Simulation summary

GGA-PBEsol predicts that Ni2N (Pnnm) has a volume of 9 A^3/atom.